Computed values

PET-OMat-S (machine-learned potential) gives GaAlHf6N [P3m1, no. 156] (constrained to the Hf6InGaN lattice) a G_Hill of 57.49 GPa, a modulus of elasticity (Hill average) of 147.3 GPa, an elastic constant C11 of 198.7 GPa, an elastic constant C12 of 78.05 GPa, an elastic constant C13 of 67.02 GPa and an elastic constant C33 of 188.0 GPa.
EAM (force field) gives Ta2Mo9 [C2/m] a G_Hill of 111.3 GPa, a modulus of elasticity (Hill average) of 290.7 GPa, a Poisson's ratio (Hill) of 0.306, a speed of sound (longitudinal, polycrystalline) of 5.861 km/s, an aggregate shear-wave velocity V_S of 3.100 km/s and a Debye temperature (elastic) of 409.7 K.
PET-OMAD-S+D3(BJ) (machine-learned potential) gives Y2CBrCl [Cm, no. 8] (Cm-type ordering) a G_Hill of 28.28 GPa, a modulus of elasticity (Hill average) of 70.57 GPa, a largest normal-mode wavenumber at the simulation cell's Brillouin-zone center of 514.6 cm⁻¹, an energy per atom referenced to the P1 atomic arrangement of -0.004 meV atom⁻¹ and a Poisson's ratio (Hill) of 0.248.
PET-OMat-S (machine-learned potential) gives Ga3Ni2Y2 [C2/m, no. 12] a G_Hill of 41.40 GPa, a modulus of elasticity (Hill average) of 107.6 GPa, a Poisson's ratio (Hill) of 0.300, a speed of sound (longitudinal, polycrystalline) of 4.637 km/s, an aggregate shear-wave velocity V_S of 2.478 km/s and a Debye temperature (elastic) of 315.9 K.
PET-OMat-S (machine-learned potential) gives CdSrBa2Te4 [P2/m, no. 10] a G_Hill of 12.15 GPa, a modulus of elasticity (Hill average) of 32.18 GPa, a Poisson's ratio (Hill) of 0.324, a speed of sound (longitudinal, polycrystalline) of 2.981 km/s, an aggregate shear-wave velocity V_S of 1.522 km/s and a Debye temperature (elastic) of 149.7 K.
EAM (force field) gives NiCuZr4 [I422, no. 97] a G_Hill of 31.86 GPa, a modulus of elasticity (Hill average) of 87.74 GPa, an elastic constant C11 of 139.0 GPa, an elastic constant C12 of 121.9 GPa, an elastic constant C13 of 97.02 GPa and an elastic constant C33 of 159.3 GPa.
SevenNet-0 (machine-learned potential) gives Al5Ni3 [Cmmm, no. 65] a G_Hill of 32.03 GPa, a modulus of elasticity (Hill average) of 89.37 GPa, a largest normal-mode wavenumber at the simulation cell's Brillouin-zone center of 370.3 cm⁻¹, a Poisson's ratio (Hill) of 0.395, a speed of sound (longitudinal, polycrystalline) of 6.083 km/s and an aggregate shear-wave velocity V_S of 2.535 km/s.
PET-OMat-S (machine-learned potential) gives Al4Co3Ag [P4/mmm, no. 123] a G_Hill of 72.50 GPa, a modulus of elasticity (Hill average) of 185.1 GPa, an elastic constant C11 of 237.4 GPa, an elastic constant C12 of 93.36 GPa, an elastic constant C13 of 104.8 GPa and an elastic constant C33 of 172.7 GPa.
SevenNet-0 (machine-learned potential) predicts that Bi2Sr5OTe [P4/mmm, no. 123] has a G_Hill of 11.69 GPa, a modulus of elasticity (Hill average) of 31.53 GPa, an elastic constant C11 of 62.13 GPa, an elastic constant C12 of 25.95 GPa, an elastic constant C13 of 21.39 GPa and an elastic constant C33 of 53.50 GPa.
PET-OMat-S (machine-learned potential) predicts that YRh4Si6 [I-42m] has a G_Hill of 36.31 GPa, a modulus of elasticity (Hill average) of 100.9 GPa, an elastic constant C11 of 243.7 GPa, an elastic constant C12 of 99.69 GPa, an elastic constant C13 of 102.2 GPa and an elastic constant C33 of 273.3 GPa.
PET-OMat-S (machine-learned potential) predicts that CuCo2NbTi [Ama2, no. 40] has a G_Hill of 52.55 GPa, a modulus of elasticity (Hill average) of 142.6 GPa, a largest normal-mode wavenumber at the simulation cell's Brillouin-zone center of 288.6 cm⁻¹, an energy per atom referenced to the Pmc21 atomic arrangement of -3.444 meV atom⁻¹, a Poisson's ratio (Hill) of 0.357 and a speed of sound (longitudinal, polycrystalline) of 5.511 km/s.
vdW-DF-cx gives SnCaTe2 [P4/mmm, no. 123] (remark: doubtful: the differences between the cells may be largely numerical noise or rounding) a G_Hill of 21.31 GPa, a modulus of elasticity (Hill average) of 54.18 GPa, an elastic constant C11 of 73.86 GPa, an elastic constant C12 of 41.28 GPa, an elastic constant C13 of 4.82 GPa and an elastic constant C33 of 105.9 GPa.
MACE-MPA-0 (machine-learned potential) gives AlAg2ZnBa4 [Cm, no. 8] (remark: doubtful: it relaxed to a cell whose proportions differ from the given one's by over 8%) a G_Hill of 8.01 GPa, a modulus of elasticity (Hill average) of 21.02 GPa, a largest normal-mode wavenumber at the simulation cell's Brillouin-zone center of 196.5 cm⁻¹, an energy measured from that of the Pmm2 ordering with an unlike-pair fraction of 50% of 1.931 meV atom⁻¹, a Poisson's ratio (Hill) of 0.313 and a speed of sound (longitudinal, polycrystalline) of 2.462 km/s.
MACE-MPA-0 (machine-learned potential) gives Sn4Ni2Co [R-3m, no. 166] a G_Hill of 40.93 GPa, a modulus of elasticity (Hill average) of 107.9 GPa, an elastic constant C11 of 145.1 GPa, an elastic constant C12 of 79.83 GPa, an elastic constant C13 of 75.26 GPa and an elastic constant C33 of 137.1 GPa.
SevenNet-l3i5+D3(BJ) (machine-learned potential) predicts that Al3BAs4 [Cm, no. 8] has a G_Hill of 33.54 GPa, a modulus of elasticity (Hill average) of 86.57 GPa, a Poisson's ratio (Hill) of 0.291, an empirically estimated Vickers hardness of 5.064 GPa, a speed of sound (longitudinal, polycrystalline) of 5.328 km/s and an aggregate shear-wave velocity V_S of 2.895 km/s.
PET-OMat-S (machine-learned potential) gives PdNiPt5Si2 [I-4m2, no. 119] a G_Hill of 48.95 GPa, a modulus of elasticity (Hill average) of 134.0 GPa, an elastic constant C11 of 223.3 GPa, an elastic constant C12 of 165.5 GPa, an elastic constant C13 of 138.4 GPa and an elastic constant C33 of 204.8 GPa.